Calculated properties

a-SiO₂ (4.1 OH/nm²), C atom (in C9H24HfN3; bonded to 3 H and C; one of 3 alike) of the adsorbed product of the step O-H* + Hf(NEtMe)4 → O-Hf(NEtMe)3* + HNEtMe, coverage 0.69 per nm²
functional: r2SCAN on r2SCAN+rVV10 geometries
remark: one small patch, and a learned potential made the glass; the surface is metastable, as it has a lower form; the product may have lower forms
Q_Bader of C (ground state): 0.03 e
Bader charge of C with the core hole (hole charge included): -1.14 e
gain in QTAIM electron population of the adsorbate due to the core hole (exaggerates the charge transfer): 0.06
spread of the C 1s initial-state shifts across like atoms (highest minus lowest): 0.30 eV

O(2×2)/Ru(0001) surface with hcp-site O at 1/4 ML coverage, C atom (bonded to 3 H and C; one of 3 alike) of intact adsorbed GaEt3, coverage 0.99 per nm²
functional: r2SCAN on r2SCAN+rVV10 geometries
remark: at best metastable, as a reacted form is lower
Q_Bader of C (ground state): 0.01 e
Bader charge of C with the core hole (hole charge included): -1.10 e
gain in QTAIM electron population of the adsorbate due to the core hole (exaggerates the charge transfer): 0.41

pristine molybdenum (110) substrate, C atom (in C6H16NSi; bonded to 3 H and C; one of 4 alike) of reacted SiH3(NiPr2) (split into C6H16NSi (on Mo) and H (on Mo)), coverage 0.89 per nm²
functional: r2SCAN on r2SCAN+rVV10 geometries
remark: other products may be lower
Q_Bader of C (ground state): -0.01 e
spread of the C 1s initial-state shifts across like atoms (highest minus lowest): 0.11 eV

pristine p(2×2)-reconstructed Si(100) with buckled dimers, C atom (bonded to O and W; C-O 1.14 Å, C-W 2.10 Å; one of 2 alike) of intact adsorbed W(CO)6, coverage 0.85 per nm²
functional: r2SCAN on r2SCAN+rVV10 geometries
remark: at best metastable, as a reacted form is lower; less sure, as electrons probably drifted into a level that the hole pulls down
Bader charge of C with the core hole (hole charge included): 0.37 e
gain in QTAIM electron population of the adsorbate due to the core hole (exaggerates the charge transfer): 0.30

Ir(111), with a quarter layer of O in fcc hollows (2×2), C atom (bonded to 3 H and Si; one of 3 alike) of intact adsorbed SiMe3(NMe2), coverage 0.98 per nm²
functional: r2SCAN on r2SCAN+rVV10 geometries
remark: at best metastable, as a reacted form is lower
Q_Bader of C (ground state): -0.80 e
Bader charge of C with the core hole (hole charge included): -1.43 e
gain in QTAIM electron population of the adsorbate due to the core hole (exaggerates the charge transfer): 0.37
spread of the C 1s initial-state shifts across like atoms (highest minus lowest): 0.26 eV

hydroxylated (1̄11) surface of monoclinic HfO₂ with 2.3 terminal and 2.3 bridging OH groups per nm², C atom (in C4H13HfN2; bonded to 3 H and N; one of 4 alike) of the adsorbed product of the step O-Hf(NMe2)3* → O-HfH(NMe2)2* + MeN=CH2 (earlier: Hf(NMe2)4 binds at O-H and loses NMe2 as HNMe2), coverage 0.76 per nm²
functional: r2SCAN on r2SCAN+rVV10 geometries
remark: the product may have lower forms
Q_Bader of C (ground state): 0.38 e
Bader charge of C with the core hole (hole charge included): -0.76 e
gain in QTAIM electron population of the adsorbate due to the core hole (exaggerates the charge transfer): 0.16
spread of the C 1s initial-state shifts across like atoms (highest minus lowest): 0.14 eV

bare α-Al2O3(0001), C atom (in C5HF6O2; bonded to 3 F and C; one of 2 alike) of reacted hexafluoroacetylacetone (enol) (split into C5HF6O2 (on Al) and H (on O)), coverage 0.73 per nm²
functional: r2SCAN on r2SCAN+rVV10 geometries
remark: other products may be lower; less sure, as electrons probably drifted into a level that the hole pulls down
Bader charge of C with the core hole (hole charge included): 0.92 e
gain in QTAIM electron population of the adsorbate due to the core hole (exaggerates the charge transfer): 0.10